Computed values

| Crystal | Symmetry | System | Method | Remark | Result | expt. |
|---|---|---|---|---|---|---|
| ordered ZnSe0.5Te0.5 | Cm | - | evGW0@r2SCAN | - | theoretical largest spacing between adjacent energy levels near the Fermi level 2.140 eV; theoretical gap between the highest occupied and lowest unoccupied levels 2.140 eV | ZnSe0.5Te0.5 (alloy, F-43m): band gap = 2.12 eV |
| ordered CsMg0.5Cd0.5Sb0.75As0.25 | Fmm2 | - | DFT (LDA) | - | volume per atom 32.4 A^3/atom | - |
| Rh14CuAl | P4/mmm | neutral antisite aluminum on the rhodium sublattice (site 4 of 5), vs. pure elements, 32 atoms/cell | r2SCAN+SOC | doubtful: it includes the strain energy of another functional's geometry | formation enthalpy -2.17 eV | - |
| ZrTi2Ru3 | P4/mmm | (1 1 0)-oriented surface, 4.4 Å thick film | PET-MAD-S 1.6 (machine-learned potential) | - | surface energy 2.41 J/m² | - |
| ZnTiO3 | P-1 | - | optB86b-vdW | doubtful: it includes the strain energy of another functional's geometry | heat of formation -2.44 eV atom⁻¹ | ZnTiO3 (R-3): formation enthalpy = -2.681 eV/atom (298 K) |
| Ba2Ir2BGe2 | C2/m | - | DFT-r2SCAN | - | a 11.87 Å; cell length b 4.328 Å; unit-cell parameter c 7.863 Å | - |
| MoFe2Pt3 | P4/mmm | (110) surface, 5.7 Å film | DFT (LDA) | - | mean density of states in a window of roughly ±0.2 eV centred on EF 1.042 states/eV per atom; spin polarisation of the electronic states near the Fermi level -37.13 %; maximum site-projected spin moment 3.163 μB | - |
| Ta3Mo | Pmma | (1 0 0)-oriented surface, 6.9 Å thick film | PET-OMat-S (machine-learned potential) | - | surface energy 2.44 J/m² | - |
| Sm2O3 | P-3m1 | (0001) surface, 5.8 Å film | DFT-PBEsol | - | surface energy 0.83 J/m² | - |
| SiO2 | P6_322 | silicon-site copper, site fraction 1/12 | DFT-r2SCAN | - | energy of substitution 10.87 eV | - |
| NiAuSn4 | P2_1/c | (0 0 1)-oriented surface, 13.2 Å thick film | DFT-PBEsol | - | surface energy 0.43 J/m² | - |
| ZnV2O4 | I41/amd | Sn substituting for V, 1 in 8 | DFT-r2SCAN | doubtful: the run may have ended in a false, metastable or unconverged electronic or spin state | energy of substitution 2.97 eV | - |
| MgSn2 | R32 | neutral Sn-on-Mg antisite, 24-atom cell, Sn-rich | PET-OMat-S (machine-learned potential) | - | formation enthalpy 0.11 eV | - |
| AgIn4 | I4/m | (1 1 0)-oriented surface, 14.6 Å thick film | DFT-r2SCAN | doubtful: the k-mesh, or the interpolation on it, may be too coarse | mean density of states in a window of roughly ±0.2 eV centred on EF 0.446 states/eV per atom | - |
| WRuCu2Al6 | Amm2 | - | optB88-vdW | - | mean density of states in a window of roughly ±0.4 eV centred on EF 0.453 states/eV per atom | - |
| Ag2CdSnS4 | Pmn21 | Nb substituting for Sn, 1 in 4 | revM06 | - | theoretical gap between the highest occupied and lowest unoccupied levels 2.126 eV; total magnetic moment per cell 0.999 μB; maximum site-projected spin moment 0.767 μB | - |
| In2GaPAs2 | Pm | neutral antisite indium on the gallium sublattice (next to 3 As and 1 P), 24 atoms/cell | DFT-HSE06 | - | theoretical largest spacing between adjacent energy levels near the Fermi level 0.745 eV; theoretical gap between the highest occupied and lowest unoccupied levels 0.745 eV | - |
| BiGaO3 | R-3 | (11-20)-oriented surface, 5.2 Å thick film | HISS | - | theoretical direct gap Eg,dir 5.203 eV | - |
| Y2Cr2CSi2 | C2/m | (1 0 0)-oriented surface, 4.3 Å thick film | SevenNet-0 (machine-learned potential) | - | surface energy 2.22 J/m² | - |
| Ti2C | I4_1/amd | titanium-site lead, site fraction 1/16 | vdW-DF3-opt1 | doubtful: it includes the strain energy of another functional's geometry | energy of substitution 3.47 eV | - |
| ordered Zr0.375Ti0.625N | R-3m | zirconium-site bismuth (site 1 of 2), doped with 16.7% bismuth | DFT-PBEsol | - | mean density of states in a window of roughly ±0.4 eV centred on EF 0.365 states/eV per atom | - |
| HfTi4C2N3 | R3m | neutral titanium vacancy defect (site 4 of 4), vs. pure elements, 40 atoms/cell | DFT-r2SCAN | - | formation enthalpy 6.21 eV | - |
| Li3UO4 | I4/mmm | (1 0 0)-oriented surface, 11.1 Å thick film | DFT-PBEsol | - | ⟨dNN⟩ 2.057 Å; vertical distance between the film's topmost and bottommost nuclei 8.922 Å; minimum interatomic distance 1.972 Å | - |
| FeSnPb2O6 | R3 | - | HSE03 | doubtful: the run may have ended in a false, metastable or unconverged electronic or spin state | maximum site-projected spin moment 1.952 μB | - |
| CuGaAl | P4/nmm | - | AM05 | - | mean density of states in a window of roughly ±0.2 eV centred on EF 0.281 states/eV per atom | - |
| Ba3ReO6 | I4/m | - | DFT-r2SCAN | - | heat of formation -2.60 eV atom⁻¹ | - |
| TaCo2B4 | Immm | (100) surface, 7.6 Å film | DFT-PBEsol | - | mean density of states in a window of roughly ±0.2 eV centred on EF 0.507 states/eV per atom | - |
| Rb2PdF2Cl2 | Pmm2 | rubidium-site barium (site 2 of 2), site fraction 1/8 | DFT-HSE06 | doubtful: a hybrid seldom loses a moment, so this one has probably kept a false state from its start | theoretical largest spacing between adjacent energy levels near the Fermi level 2.808 eV; theoretical gap between the highest occupied and lowest unoccupied levels 0.000 eV; total magnetic moment per cell 0.000 μB; maximum site-projected spin moment 0.000 μB | - |
| BaBe2ZnB2O6F2 | P-3 | - | GW (G0W0@r2SCAN) | - | theoretical largest spacing between adjacent energy levels near the Fermi level 8.034 eV; theoretical gap between the highest occupied and lowest unoccupied levels 8.034 eV | - |
| Zr2Ni2InSb | I-42d | - | DFT-r2SCAN | - | volume per atom 19.0 A^3/atom | - |
| Ta2MoWS3Se5 | Cm | - | r2SCAN+D3(BJ) | - | avg. distance from Mo to its 6 NNs 2.505 Å; avg. distance from W to its 6 NNs 2.516 Å | - |
| CsIO3 | Pmn2_1 | oxygen-site nitrogen (5-fold site), site fraction 1/18 | DFT-r2SCAN | - | energy of substitution 4.83 eV | - |